First-principles data

HgAc$_{5}$CI [I4mm, #107]; DFT-r2SCAN; heat of formation: -0.4 eV per atom
In$_{11}$YN$_{12}$ [Cm, #8], temperature: 300, grain: 20; r²SCAN+rVV10; c-axis phonon thermal conductivity κ$_{ph}$ at T = 300 K (Boltzmann transport equation, r²SCAN meta-GGA): 63.05 W/(m K)